First-principles data

The etch step *Hf + *OH + HF(g) + H2O(g) → *Hf-F + H2O(g) + H2O(g) (HF turning OH into H2O, with H2O as the proton's relay) on surface-hydroxylated m-HfO2(-111), θ(terminal OH) = 2.3 nm⁻², θ(bridging OH) = 2.3 nm⁻² (lateral cell area of 1.31 nm²) was studied in HSE06-D3(BJ)//r2SCAN+rVV10 (remark: not checked against measurements; a better way to the gas may need less; no saddle was found; the barrier from the intact adsorbed state is unknown), where its overall activation barrier including product desorption (maximum energy increase from any state to a subsequent one) equals 2.36 eV.

Within r2SCAN+rVV10//rev-vdW-DF2, the reaction Ta(NH2)Br3* → Ta(NH)Br3* + H* on N-terminated ε-TaN(10-11) (remark: the same calculation in rev-vdW-DF2 missed its lab check) is found to have a transition-state energy relative to the adsorbed reactant of 1.09 eV.

the reaction NbCl5(g) + 13/12 Si3H8(g) → NbSi2(s) + 5/4 SiCl4(g) + 13/3 H2(g) was studied in r2SCAN+rVV10//rev-vdW-DF2 (remark: this method missed its lab check, putting depositions too far uphill), where its ΔE_elec of reaction equals -2.66 eV, its reaction free energy ΔG(T = 200 °C, p_i = 1 bar for each gas) equals -4.28 eV, its reaction free energy ΔG(T = 300 °C, p_i = 1 bar for each gas) equals -4.57 eV and its reaction free energy ΔG(T = 400 °C, p_i = 1 bar for each gas) equals -4.87 eV.

An H atom (of a hydroxyl; nearest O at 0.968 and 2.16 Å; its O has Ga at 2.09 Å (which has 5 O), Ga at 2.10 Å (5 O), Zn at 2.15 Å (4 O)) at interstitial H (charge +1; as a hydroxyl; nearest metals Ga at 2.4 Å, Ga at 2.5 Å, Ga at 2.5 Å, Ga at 2.6 Å and Zn at 2.8 Å) in amorphous InGaZnO4 of low density (5.24 g/cm³) was studied in DFT-r2SCAN (remark: such values missed their lab check, which had only other elements; a learned potential made the glass), where its ²H NMR quadrupolar coupling parameter C_Q equals 0.286 MHz and its quadrupolar asymmetry equals 0.07.

Within r2SCAN with HSE06 band edges, chlorine at an interstitial site in ZnSe (remark: a lower state may be missing; the host's gap may be too narrow) is found to have an E(+/-) - E_VBM of 1.31 eV and an E_CBM - E(+/-) of 1.11 eV.

Within HSE06 on r2SCAN geometries, an In atom (with a share of the trapped electrons; neighbours O at 2.27, 2.33 and 2.35 Å; nearest metal Zn at 3.32 Å; 1.66 Å from the defect) at an O vacancy (charge 0; the missing O was bonded to 2 In and 1 Ga; nearest metals In at 1.7 Å, In at 2.3 Å, Ga at 2.4 Å, Ga at 3.1 Å and Zn at 3.5 Å) in a-InGaZnO (In:Ga:Zn = 3:1:2) (remark: such values missed their lab check, which had only other elements; a learned potential made the glass; it may ionize in a larger cell) is found to have a ¹¹⁵In NMR quadrupolar coupling parameter C_Q of 111 MHz and a quadrupolar asymmetry of 0.71.

TaRuB (Pmma) (r2SCAN structure, axes b < c < a) was studied in PBEsol + Boltzmann transport with a constant mean free path (remark: the same calculation in r2SCAN missed its lab check; a component's sign depends on the scattering that is assumed; so anisotropic that a polycrystal's value can lie far from the mean), where its ordinary R_H (B ∥ a, B → 0, 295 K) equals -0.943 ×10⁻¹⁰ m³/C, its low-field Hall coefficient R_0 for H ∥ b at T = 295 K equals -8.22 ×10⁻¹⁰ m³/C, its ordinary Hall coefficient R_0 in the low-field limit (T = 295 K, H ∥ c, negative for electrons) equals -2.36 ×10⁻¹⁰ m³/C and its ordinary Hall coefficient R_0 in the weak-field limit at 295 K, averaged over directions (negative for electron-like carriers) equals -3.84 ×10⁻¹⁰ m³/C.

the aqueous equilibrium [Ru(H2O)6]³⁺ + C7H6N2 ⇌ [Ru(C7H6N2)(H2O)5]³⁺ + H2O (ligand, in any protonation state: benzimidazole) was studied in PBE0-D3(BJ)/SMD//B3LYP-D4 with 12 explicit outer waters (remark: the same calculation in ωB97M-V/SMD missed its lab check; the method's mean absolute error on like measurements is 2.2 log units), where its log10 of the association constant at 25 °C equals 9.7.

Cs4Au7Sn2 (#166) (at the r2SCAN equilibrium geometry) was studied in LAK + Boltzmann transport with a constant mean free path (remark: the same calculation in r2SCAN missed its lab check), where its effective carrier density derived from the magnitude of the averaged Hall coefficient at 295 K equals 0.558 ×10²² cm⁻³ and its Hall mobility at 295 K divided by the mean free path in nm equals 2.24 cm² V⁻¹ s⁻¹.

Within ωB97M-V without VV10//ωB97X-D3(BJ), gaseous HfCl4(OMe2) (name: tetrachloro(dimethyl ether)hafnium) is found to have a dipole moment μ of 5.88 D.

Ta–N bond cleavage in TaO(OH)2-NHTaO(OH)2 (a cluster model of an oxidized tantalum nitride surface) by HF2⁻ in aqueous solution (3 additional explicit H₂O, etchant at 1 mol L⁻¹, path starting with binding of the new group at the metal center) was studied in PBE0-D3(BJ)/SMD//B3LYP-D4 (remark: this method missed its lab check; the change with temperature is unreliable; the metal has fewer neighbors than in many solids, so may react far more easily than its film; the metal may hold too few waters; ωB97M-V's barriers on metals are below measured ones; forms with a further bridge, which can be much lower, were left out), where its log10 of the reaction rate per bond in 1/s from the Eyring equation at 80 °C with 1 M etchant equals 7.5.

the aqueous oxidation of the Si-C bond of SiF3-CH3 (a cluster model of a low-k organosilicate) by peracetic acid (3 further explicit waters, etchant at 1 mol/L, multistep oxidation) was studied in PBE0-D3(BJ)/SMD//B3LYP-D4 (remark: this method missed its lab check), where its ΔG(separated reactants → reactant complex) at 25 °C equals 27.7 kJ/mol, its Gibbs energy of the first transition state relative to the separated reactants (2 Si-O bonds form and H transfer, 25 °C) equals 82.6 kJ/mol, its G(adduct intermediate) − G(separated reactants) at 25 °C equals 56.1 kJ/mol, its Gibbs energy of the second transition state relative to the separated reactants (C-O forms, Si-C breaks and O-O breaks, 25 °C) equals 122.3 kJ/mol and its product-complex free energy at 25 °C, referenced to the free reactants equals -304.1 kJ/mol.